First-principles data

ωB97M-V//r2SCAN+rVV10 run on Si(OEt)4 adsorbed on bare monoclinic HfO2(001), non-dissociative adsorption, θ = 0.95 nm⁻² (remark: not checked against measurements; partly dissociated, with a bond stretched by over 18%; the surface is metastable, as it has a lower form; at best metastable, as a reacted form is lower in r2SCAN+rVV10) finished: adsorption energy, defined as E(adsorbate/surface) − E(surface) − E(free adsorbate) = -3.86 eV
ωB97M-V//r2SCAN+rVV10 run on HNMe2 adsorbed on fluorinated bixbyite In2O3(111), with 10.1 F per nm², coverage 0.56 per nm², intact (remark: not checked against measurements; one of several forms of this termination) finished: adsorption energy, defined as E(adsorbate/surface) − E(surface) − E(free adsorbate) = -1.82 eV
r2SCAN+rVV10//rev-vdW-DF2 run on H2O adsorbed on Ir(111) precovered with 7.8 Cl per nm², 1.03 nm² cell (remark: the same calculation in rev-vdW-DF2 missed its lab check on clean surfaces; the layer rearranges into a higher form than its reference, and a lower one may exist; the search may have missed a lower arrangement of the layer) finished: energy of adsorption (negative = exothermic) = -1.04 eV, change in adsorption energy relative to the clean surface (positive = weaker binding) = -0.34 eV
optB88-vdW//rev-vdW-DF2 run on BH3 adsorbed on the Rh(111) surface precovered with 11.9 × 10^14 F atoms/cm², lateral cell area: 1.01 nm² (remark: the same calculation in rev-vdW-DF2 missed its lab check on clean surfaces) finished: energy of adsorption (negative = exothermic) = -0.89 eV, change in adsorption energy relative to the clean surface (positive = weaker binding) = 1.55 eV
RPBE-D3//r2SCAN+rVV10 run on Ti(NMe2)4 adsorbed on Si(110), with one H on each top Si atom, non-dissociative adsorption, θ = 0.80 nm⁻² (remark: not checked against measurements) finished: adsorption energy, defined as E(adsorbate/surface) − E(surface) − E(free adsorbate) = -0.54 eV
optB88-vdW//rev-vdW-DF2 run on CH3CHCH2 adsorbed on Si-terminated Mo5Si3(110) (remark: the same calculation in rev-vdW-DF2 missed its lab check) finished: energy of adsorption (negative = exothermic) = -1.39 eV, reaction energy of formation from gaseous CH4 and gaseous H2 = 1.41 eV
RPBE run on CO adsorbed on bare tetragonal W2N(001), of the β-Mo2N type, coverage 0.68 per nm², intact (remark: the same calculation in r2SCAN+rVV10 missed its lab check; the surface is metastable, as it has a lower form) finished: adsorption energy, defined as E(adsorbate/surface) − E(surface) − E(free adsorbate) = -1.67 eV
rev-vdW-DF2 run on N,N′-dimethylacetamidine on CoSi2(110) terminated by both Co and Si, HMe-amd: N,N'-dimethylacetamidine (remark: this method missed its lab check) finished: energy of adsorption (negative = exothermic) = -1.89 eV, E_f [CH4(g)/NH3(g)/H2(g) reference] = 2.66 eV
RPBE-D3//r2SCAN+rVV10 run on WF6 adsorption complex on hydroxylated α-Al2O3(0001) (5.1 terminal OH/nm², 5.1 bridging OH/nm²), non-dissociative adsorption, θ = 0.73 nm⁻² (remark: not checked against measurements; at best metastable, as a reacted form is lower in r2SCAN+rVV10) finished: adsorption energy, defined as E(adsorbate/surface) − E(surface) − E(free adsorbate) = -0.59 eV
ωB97M-V//r2SCAN+rVV10 run on WCl5 adsorption on clean P6_3mc ZnO(10-10), non-dissociative adsorption, θ = 0.75 nm⁻² (remark: not checked against measurements; a bond of the surface opens) finished: adsorption energy, defined as E(adsorbate/surface) − E(surface) − E(free adsorbate) = -4.00 eV
RPBE//rev-vdW-DF2 run on Ru(cymene)(tmm) adsorbed on Ru(0001) precovered with 5.0 O per nm², 1.59 nm² cell, cymene: p-cymene, tmm: trimethylenemethane (remark: the same calculation in rev-vdW-DF2 missed its lab check on clean surfaces) finished: energy of adsorption (negative = exothermic) = 1.34 eV, change in adsorption energy relative to the clean surface (positive = weaker binding) = 0.30 eV
RPBE-D3//r2SCAN+rVV10 run on MeOH adsorbed on GaAs(110), with one OH on each top Ga and one H on each top As, non-dissociative adsorption, θ = 0.74 nm⁻² (remark: not checked against measurements; the surface is metastable, as it has a lower form) finished: adsorption energy, defined as E(adsorbate/surface) − E(surface) − E(free adsorbate) = -0.67 eV
r2SCAN+rVV10//rev-vdW-DF2 run on SiH3Cl/CoSi(100) adsorption system (Co/Si-terminated, 3.4 CH2CHCH2/nm² preadsorbed), lateral cell area: 1.17 nm² (remark: the same calculation in rev-vdW-DF2 missed its lab check on clean surfaces; the layer rearranges into a higher form than its reference, and a lower one may exist; it may split as it lands; the slab's lower magnetic state isn't used) finished: energy of adsorption (negative = exothermic) = -1.17 eV, change in adsorption energy relative to the clean surface (positive = weaker binding) = 0.62 eV
rev-vdW-DF2 run on NO on the Al-terminated (100) surface of NiAl (remark: this method missed its lab check) finished: energy of adsorption (negative = exothermic) = -3.98 eV, E_f [NH3(g)/H2O(g)/H2(g) reference] = 0.24 eV
r2SCAN+rVV10 run on SiH2Cl2 on clean Re(0001), non-dissociative adsorption, θ = 0.95 nm⁻² (remark: this method missed its lab check; partly dissociated, with a bond stretched by over 18%; at best metastable, as a reacted form is lower in r2SCAN+rVV10) finished: adsorption energy, defined as E(adsorbate/surface) − E(surface) − E(free adsorbate) = -3.01 eV
rev-vdW-DF2 run on Ru(EtCp)2 adsorbed on bare β-Mo2N(001), non-dissociative adsorption, θ = 0.69 nm⁻² (remark: the same calculation in r2SCAN+rVV10 missed its lab check; partly dissociated, with a bond stretched by over 18%; the surface is metastable, as it has a lower form) finished: adsorption energy, defined as E(adsorbate/surface) − E(surface) − E(free adsorbate) = -2.56 eV
rev-vdW-DF2 run on SiBrI3* on tetragonal MoSi2(110) (Mo/Si termination) (remark: this method missed its lab check) finished: energy of adsorption (negative = exothermic) = -3.18 eV, E_form using HBr, SiH4, HI and H2 gases as references = -5.92 eV
HSE06-D3//r2SCAN+rVV10 run on SiMe2(NMe2)2 adsorbed on bare MgO(100), non-dissociative adsorption, θ = 0.71 nm⁻² (remark: not checked against measurements) finished: adsorption energy, defined as E(adsorbate/surface) − E(surface) − E(free adsorbate) = -1.26 eV
optB88-vdW//rev-vdW-DF2 run on Al(CH3)3 adsorbed on the Mo(321) surface precovered with 10.8 × 10^14 F atoms/cm², lateral cell area: 1.11 nm² (remark: the same calculation in rev-vdW-DF2 missed its lab check on clean surfaces; a pose with a barely broken bond is lower; an adsorbed state may be short-lived; it may split as it lands) finished: energy of adsorption (negative = exothermic) = -0.76 eV
HSE06-D3//r2SCAN+rVV10 run on CHF3 adsorbed on bare AlN(10-10), coverage 1.08 per nm², intact (remark: not checked against measurements) finished: adsorption energy, defined as E(adsorbate/surface) − E(surface) − E(free adsorbate) = -0.69 eV
RPBE//rev-vdW-DF2 run on Al(N(CH3)2)3 adsorbed on Al-terminated RuAl(100) precovered with 22.3 Ru per nm², lateral cell area: 1.61 nm² (remark: the same calculation in rev-vdW-DF2 missed its lab check on clean surfaces; the program warned about an electronic state; the search may have missed a lower arrangement of the layer) finished: energy of adsorption (negative = exothermic) = -1.97 eV, change in adsorption energy relative to the clean surface (positive = weaker binding) = -0.82 eV
RPBE//rev-vdW-DF2 run on Si3H8 adsorbed on Si-terminated IrSi(011) (axes b < a < c) precovered with 7.6 Cl per nm², 1.57 nm² cell (remark: the same calculation in rev-vdW-DF2 missed its lab check on clean surfaces) finished: energy of adsorption (negative = exothermic) = 0.21 eV
r2SCAN+rVV10 run on CF2 adsorbed on bare tetragonal SrTiO3(001), SrO-ended, coverage 0.83 per nm², intact (remark: not checked against measurements; partly dissociated, with a bond stretched by over 18%; the real surface's reconstruction is left out; at best metastable, as a reacted form is lower in r2SCAN+rVV10) finished: adsorption energy, defined as E(adsorbate/surface) − E(surface) − E(free adsorbate) = -3.04 eV
RPBE-D3//r2SCAN+rVV10 run on O2 adsorbate on monoclinic ZrO2(001) bearing 7.5 bridging F per nm² from fluorination, non-dissociative adsorption, θ = 0.93 nm⁻² (remark: not checked against measurements) finished: adsorption energy, defined as E(adsorbate/surface) − E(surface) − E(free adsorbate) = -0.08 eV